r2SCAN+rVV10 gives the ZrB12(110)/MoC(10-10) interface an ideal work of separation of 4.59 J m-2, a shortest distance across the interface of 1.50 Å and a contact potential Vc of -0.49 eV.

r2SCAN+rVV10 gives P42/nmc Nb4O5(100) on I41/amd Zr9S2(110) an ideal work of separation of 3.79 J m-2, a shortest distance across the interface of 2.10 Å and a contact potential Vc of 0.91 eV.

r2SCAN+rVV10 gives the NiAl(110)/Hf5Te4(110) interface an ideal work of separation of 1.38 J m-2, a shortest distance across the interface of 2.67 Å and a contact potential Vc of 1.39 eV.

r2SCAN+rVV10 predicts that the BiGaO3(001)/InGa3N4(010) [wurtzite (11-20)] interface has an ideal work of separation of 1.77 J m-2, a shortest distance across the interface of 1.91 Å and an interfacial dipole of 0.50 eV.